First-principles data

single Ir atom adsorbed on the Au(111) surface at a biaxial tensile strain of 1.5% / r2SCAN+rVV10 (remark: functionals disagree on its spin) / closest Au separation at the energetically most favourable adsorption site 2.55 angstrom / Δz from the clean surface's topmost atom, at the most stable binding site 1.69 angstrom / Bader partial charge at the energetically preferred site 0.03 e / unsigned Hirshfeld spin moment of the adatom in its ground-state adsorption site 1.43 μ_B / relative energy of the hcp site with respect to the fcc site 0.069 eV